First-principles data

r²SCAN predicts that MgCoSb in P4/nmm has a Drude plasma energy ħΩ_p of 3.03 eV, an rms electron group velocity at EF of 3.83 ×10⁵ m/s, a ρλ of 21.4 ×10⁻¹⁶ Ω m², a lowest free-carrier plasma energy of 1.42 eV, a max. plasma freq. of 3.57 eV and a ρλ along the most favorable axis of 15.9 ×10⁻¹⁶ Ω m².

r²SCAN gives AlNi2Zr5 in I4/mmm a Drude plasma energy ħΩ_p of 3.09 eV, an rms electron group velocity at EF of 3.06 ×10⁵ m/s, a ρλ of 17.1 ×10⁻¹⁶ Ω m², a lowest free-carrier plasma energy of 1.81 eV, a max. plasma freq. of 3.56 eV and a ρλ along the most favorable axis of 13.3 ×10⁻¹⁶ Ω m².

r²SCAN gives Ni16Si7Ti6 in Fm-3m a Drude plasma energy ħΩ_p of 1.86 eV, an rms electron group velocity at EF of 1.67 ×10⁵ m/s and a ρλ of 26.0 ×10⁻¹⁶ Ω m².

r²SCAN predicts that GaZn2Zr2 in C2/m has a Drude plasma energy ħΩ_p of 2.89 eV, an rms electron group velocity at EF of 3.76 ×10⁵ m/s, a ρλ of 23.4 ×10⁻¹⁶ Ω m², a lowest free-carrier plasma energy of 2.39 eV, a max. plasma freq. of 3.42 eV and a ρλ along the most favorable axis of 17.5 ×10⁻¹⁶ Ω m².

r²SCAN predicts that Cu2LaNi in P-1 has a Drude plasma energy ħΩ_p of 3.24 eV, an rms electron group velocity at EF of 3.61 ×10⁵ m/s, a ρλ of 18.8 ×10⁻¹⁶ Ω m², a lowest free-carrier plasma energy of 2.68 eV, a max. plasma freq. of 3.98 eV and a ρλ along the most favorable axis of 13.7 ×10⁻¹⁶ Ω m².

r²SCAN gives AuGaN2Ti4 in P-6m2 a Drude plasma energy ħΩ_p of 2.83 eV, an rms electron group velocity at EF of 2.63 ×10⁵ m/s, a ρλ of 18.9 ×10⁻¹⁶ Ω m², a lowest free-carrier plasma energy of 2.44 eV, a max. plasma freq. of 3.01 eV and a ρλ along the most favorable axis of 17.3 ×10⁻¹⁶ Ω m².

r²SCAN predicts that AcGe2IrRu in I-4m2 has a Drude plasma energy ħΩ_p of 3.83 eV, an rms electron group velocity at EF of 4.99 ×10⁵ m/s, a ρλ of 18.6 ×10⁻¹⁶ Ω m², a lowest free-carrier plasma energy of 3.00 eV, a max. plasma freq. of 5.09 eV and a ρλ along the most favorable axis of 11.6 ×10⁻¹⁶ Ω m².

r²SCAN predicts that Ag3La2Mg5 in Cmc21 has a Drude plasma energy ħΩ_p of 2.39 eV, an rms electron group velocity at EF of 2.81 ×10⁵ m/s, a ρλ of 27.4 ×10⁻¹⁶ Ω m², a lowest free-carrier plasma energy of 1.76 eV, a max. plasma freq. of 3.16 eV and a ρλ along the most favorable axis of 17.0 ×10⁻¹⁶ Ω m².

r2SCAN+rVV10 gives BCl2Zr2 in R-3m a Drude plasma energy ħΩ_p of 3.83 eV, an rms electron group velocity at EF of 6.87 ×10⁵ m/s, a ρλ of 23.1 ×10⁻¹⁶ Ω m², a lowest free-carrier plasma energy of 0.40 eV, a max. plasma freq. of 4.68 eV and a ρλ along the most favorable axis of 15.5 ×10⁻¹⁶ Ω m².

r²SCAN gives AsCuSn in P3m1 a Drude plasma energy ħΩ_p of 4.94 eV, an rms electron group velocity at EF of 9.34 ×10⁵ m/s, a ρλ of 19.6 ×10⁻¹⁶ Ω m², a lowest free-carrier plasma energy of 3.82 eV, a max. plasma freq. of 5.41 eV and a ρλ along the most favorable axis of 16.2 ×10⁻¹⁶ Ω m².

r²SCAN gives As2SZr6 in C2/m a Drude plasma energy ħΩ_p of 2.55 eV, an rms electron group velocity at EF of 2.55 ×10⁵ m/s, a ρλ of 21.4 ×10⁻¹⁶ Ω m², a lowest free-carrier plasma energy of 2.07 eV, a max. plasma freq. of 2.77 eV and a ρλ along the most favorable axis of 17.9 ×10⁻¹⁶ Ω m².

r²SCAN gives AuPd14Sc in P4/mmm a Drude plasma energy ħΩ_p of 4.59 eV, an rms electron group velocity at EF of 3.15 ×10⁵ m/s, a ρλ of 9.09 ×10⁻¹⁶ Ω m², a lowest free-carrier plasma energy of 4.09 eV, a max. plasma freq. of 4.82 eV and a ρλ along the most favorable axis of 8.47 ×10⁻¹⁶ Ω m².

r2SCAN+rVV10 predicts that AsLa4PtTe2 in P2/m has a Drude plasma energy ħΩ_p of 2.24 eV, an rms electron group velocity at EF of 2.86 ×10⁵ m/s, a ρλ of 29.5 ×10⁻¹⁶ Ω m², a lowest free-carrier plasma energy of 1.73 eV, a max. plasma freq. of 2.69 eV and a ρλ along the most favorable axis of 20.5 ×10⁻¹⁶ Ω m².

r2SCAN+rVV10 gives Br6EuSn2 in R-3m a Drude plasma energy ħΩ_p of 0.46 eV, an rms electron group velocity at EF of 1.36 ×10⁵ m/s, a ρλ of 523 ×10⁻¹⁶ Ω m², a lowest free-carrier plasma energy of 0.09 eV, a max. plasma freq. of 0.56 eV and a ρλ along the most favorable axis of 357 ×10⁻¹⁶ Ω m².

r²SCAN gives InPd5Zn2 in Pbam a Drude plasma energy ħΩ_p of 4.54 eV, an rms electron group velocity at EF of 7.10 ×10⁵ m/s, a ρλ of 18.0 ×10⁻¹⁶ Ω m², a lowest free-carrier plasma energy of 4.21 eV, a max. plasma freq. of 5.08 eV and a ρλ along the most favorable axis of 15.7 ×10⁻¹⁶ Ω m².

r²SCAN gives ScHfInAl in P4mm a Drude plasma energy ħΩ_p of 4.06 eV, an rms electron group velocity at EF of 4.38 ×10⁵ m/s, a ρλ of 14.3 ×10⁻¹⁶ Ω m², a lowest free-carrier plasma energy of 2.81 eV, a max. plasma freq. of 4.56 eV and a ρλ along the most favorable axis of 11.7 ×10⁻¹⁶ Ω m².

r²SCAN gives AlLa2OSc in P4/mmm a Drude plasma energy ħΩ_p of 2.61 eV, an rms electron group velocity at EF of 2.36 ×10⁵ m/s, a ρλ of 20.8 ×10⁻¹⁶ Ω m², a lowest free-carrier plasma energy of 2.36 eV, a max. plasma freq. of 3.04 eV and a ρλ along the most favorable axis of 17.6 ×10⁻¹⁶ Ω m².

r²SCAN gives Hf3O in R-3c a Drude plasma energy ħΩ_p of 2.17 eV, an rms electron group velocity at EF of 3.58 ×10⁵ m/s, a ρλ of 38.4 ×10⁻¹⁶ Ω m², a lowest free-carrier plasma energy of 1.79 eV, a max. plasma freq. of 2.78 eV and a ρλ along the most favorable axis of 23.3 ×10⁻¹⁶ Ω m².

r²SCAN predicts that LaSi3Ta in P63/mmc has a Drude plasma energy ħΩ_p of 3.23 eV, an rms electron group velocity at EF of 3.86 ×10⁵ m/s, a ρλ of 21.5 ×10⁻¹⁶ Ω m², a lowest free-carrier plasma energy of 2.89 eV, a max. plasma freq. of 3.82 eV and a ρλ along the most favorable axis of 16.8 ×10⁻¹⁶ Ω m².

r²SCAN predicts that Ca13In14 in C2/m has a Drude plasma energy ħΩ_p of 1.32 eV, an rms electron group velocity at EF of 2.02 ×10⁵ m/s, a ρλ of 62.9 ×10⁻¹⁶ Ω m², a lowest free-carrier plasma energy of 1.15 eV, a max. plasma freq. of 1.45 eV and a ρλ along the most favorable axis of 52.2 ×10⁻¹⁶ Ω m².

r²SCAN predicts that Y3Cu8Zn in R3m has a Drude plasma energy ħΩ_p of 3.34 eV, an rms electron group velocity at EF of 3.26 ×10⁵ m/s, a ρλ of 15.6 ×10⁻¹⁶ Ω m², a lowest free-carrier plasma energy of 3.30 eV, a max. plasma freq. of 3.37 eV and a ρλ along the most favorable axis of 14.8 ×10⁻¹⁶ Ω m².

r²SCAN predicts that HfPd9Zr2 in P4/mmm has a Drude plasma energy ħΩ_p of 2.35 eV, an rms electron group velocity at EF of 3.54 ×10⁵ m/s, a ρλ of 41.2 ×10⁻¹⁶ Ω m², a lowest free-carrier plasma energy of 1.96 eV, a max. plasma freq. of 2.52 eV and a ρλ along the most favorable axis of 39.5 ×10⁻¹⁶ Ω m².

r²SCAN gives GaIr2LaTi in I-4m2 a Drude plasma energy ħΩ_p of 3.53 eV, an rms electron group velocity at EF of 3.60 ×10⁵ m/s, a ρλ of 14.9 ×10⁻¹⁶ Ω m², a lowest free-carrier plasma energy of 2.55 eV, a max. plasma freq. of 3.93 eV and a ρλ along the most favorable axis of 12.1 ×10⁻¹⁶ Ω m².

r²SCAN predicts that AlIn8La2 in P4/mmm has a Drude plasma energy ħΩ_p of 4.94 eV, an rms electron group velocity at EF of 7.55 ×10⁵ m/s, a ρλ of 16.7 ×10⁻¹⁶ Ω m², a lowest free-carrier plasma energy of 4.83 eV, a max. plasma freq. of 4.99 eV and a ρλ along the most favorable axis of 16.6 ×10⁻¹⁶ Ω m².

r²SCAN gives Al5Rh6Zr in Cmmm a Drude plasma energy ħΩ_p of 3.67 eV, an rms electron group velocity at EF of 4.91 ×10⁵ m/s, a ρλ of 19.3 ×10⁻¹⁶ Ω m², a lowest free-carrier plasma energy of 2.83 eV, a max. plasma freq. of 4.62 eV and a ρλ along the most favorable axis of 11.3 ×10⁻¹⁶ Ω m².

r²SCAN predicts that Ag2Ca3Pt in Cmmm has a Drude plasma energy ħΩ_p of 5.02 eV, an rms electron group velocity at EF of 5.90 ×10⁵ m/s, a ρλ of 13.0 ×10⁻¹⁶ Ω m², a lowest free-carrier plasma energy of 4.93 eV, a max. plasma freq. of 5.12 eV and a ρλ along the most favorable axis of 12.0 ×10⁻¹⁶ Ω m².

r²SCAN predicts that AgCu8 in I4/mmm has a Drude plasma energy ħΩ_p of 8.37 eV, an rms electron group velocity at EF of 10.7 ×10⁵ m/s, a ρλ of 7.79 ×10⁻¹⁶ Ω m², a lowest free-carrier plasma energy of 8.30 eV, a max. plasma freq. of 8.49 eV and a ρλ along the most favorable axis of 7.59 ×10⁻¹⁶ Ω m².

r²SCAN predicts that Cu4Pd3Pt in P4/mmm has a Drude plasma energy ħΩ_p of 6.26 eV, an rms electron group velocity at EF of 6.25 ×10⁵ m/s, a ρλ of 8.85 ×10⁻¹⁶ Ω m², a lowest free-carrier plasma energy of 5.58 eV, a max. plasma freq. of 6.57 eV and a ρλ along the most favorable axis of 7.61 ×10⁻¹⁶ Ω m².

r²SCAN gives As4Hf3Pd4 in Pm a Drude plasma energy ħΩ_p of 0.92 eV, an rms electron group velocity at EF of 2.69 ×10⁵ m/s, a ρλ of 171 ×10⁻¹⁶ Ω m², a lowest free-carrier plasma energy of 0.66 eV, a max. plasma freq. of 1.10 eV and a ρλ along the most favorable axis of 106 ×10⁻¹⁶ Ω m².

r²SCAN predicts that PdAu2Bi in F-43m has a Drude plasma energy ħΩ_p of 6.01 eV, an rms electron group velocity at EF of 10.3 ×10⁵ m/s and a ρλ of 14.8 ×10⁻¹⁶ Ω m².

r²SCAN predicts that Nb2VCo3 in P63/mmc has a Drude plasma energy ħΩ_p of 2.76 eV, an rms electron group velocity at EF of 2.02 ×10⁵ m/s, a ρλ of 14.4 ×10⁻¹⁶ Ω m², a lowest free-carrier plasma energy of 2.62 eV, a max. plasma freq. of 3.02 eV and a ρλ along the most favorable axis of 12.6 ×10⁻¹⁶ Ω m².

r²SCAN predicts that BaCu2Si2 in I4/mmm has a Drude plasma energy ħΩ_p of 5.39 eV, an rms electron group velocity at EF of 7.30 ×10⁵ m/s, a ρλ of 12.8 ×10⁻¹⁶ Ω m², a lowest free-carrier plasma energy of 5.03 eV, a max. plasma freq. of 6.04 eV and a ρλ along the most favorable axis of 11.0 ×10⁻¹⁶ Ω m².